DFT results

compound, system, functional, remark, change in work function on coating [eV]
Cu(111) (clean surface), "ordered monolayer of the phosphonic acid C10H6F17O3P (R-PO(OH)2 → RPO3* + H2, R = 1H,1H,2H,2H-perfluorodecyl), areal density 2.6 nm⁻², 1-molecule supercell", r2SCAN+rVV10 on rev-vdW-DF2 geometries, this kind of calculation missed its lab check; such changes were mostly too negative, 0.85
bare Ru(0001), "ordered monolayer of the alkyne C6H10 (R-C≡CH → RCC* + ½ H2, R = butyl), 4.54 molecules per nm², 2 per cell", optB88-vdW on rev-vdW-DF2 geometries, this kind of calculation missed its lab check; such changes were mostly too negative; noisy by about 0.05 eV, -1.34